{"formula": "gas-phase dissociation GeCl2(OMe)⁻ → GeCl(OMe)⁻ + Cl", "xc": "ωB97M-V//ωB97X-D3(BJ)", "remark": "not checked against measurements", "0 K dissociation energy [eV]": 4.59}
{"formula": "cleavage of the free Ga(O₂CH) cation into Ga⁺ and a neutral O₂CH fragment", "xc": "ωB97M-V//ωB97X-D3(BJ)", "remark": "not checked against measurements", "0 K dissociation energy [eV]": 1.37}
{"formula": "the gas-phase dissociation GaF2I⁻ → GaF2⁻ + I", "xc": "ωB97M-V//ωB97X-D3(BJ)", "remark": "not checked against measurements", "0 K dissociation energy [eV]": 1.85}
{"formula": "the gas-phase dissociation Rh(MeCp)⁻ → Rh⁻ + MeCp", "xc": "ωB97M-V//ωB97X-D3(BJ)", "remark": "not checked against measurements; an atom's spin-orbit lowering may be too small", "0 K dissociation energy [eV]": 2.69}
{"formula": "gas-phase fragmentation of the AsHBr⁻ anion to Br⁻ and neutral AsH", "xc": "ωB97M-V//ωB97X-D3(BJ)", "remark": "not checked against measurements", "0 K dissociation energy [eV]": 0.92}
{"formula": "Y(SiH₃)Cl₂⁺ → YCl₂⁺ + SiH₃ (gas phase)", "xc": "ωB97M-V//ωB97X-D3(BJ)", "remark": "not checked against measurements", "0 K dissociation energy [eV]": 0.80}
{"formula": "gas-phase dissociation BMeBr2⁺ → BBr2⁺ + CH3", "xc": "ωB97M-V//ωB97X-D3(BJ)", "remark": "not checked against measurements", "0 K dissociation energy [eV]": 1.50}
{"formula": "gas-phase dissociation MgCl(NHtBu)⁺ → Mg(NHtBu)⁺ (rearranged) + Cl", "xc": "ωB97M-V//ωB97X-D3(BJ)", "remark": "not checked against measurements", "0 K dissociation energy [eV]": 3.63}
{"formula": "the gas-phase dissociation Hf(OiPr)3⁻ → Hf(OiPr)2 + OiPr⁻", "xc": "ωB97M-V//ωB97X-D3(BJ)", "remark": "not checked against measurements", "0 K dissociation energy [eV]": 3.44}
{"formula": "gas-phase dissociation SiH2(NEtMe)⁻ → SiH2⁻ + NEtMe", "xc": "ωB97M-V//ωB97X-D3(BJ)", "remark": "not checked against measurements", "0 K dissociation energy [eV]": 3.03}
{"formula": "the gas-phase dissociation Hf(NMe2)3(OEt)⁺ → Hf(NMe2)3⁺ + OEt", "xc": "ωB97M-V//ωB97X-D3(BJ)", "remark": "not checked against measurements; a structure keeps a stray imaginary mode", "0 K dissociation energy [eV]": 3.53}
{"formula": "gas-phase dissociation AlH(nBu)⁺ → AlH⁺ + nBu", "xc": "ωB97M-V//ωB97X-D3(BJ)", "remark": "not checked against measurements", "0 K dissociation energy [eV]": 4.05}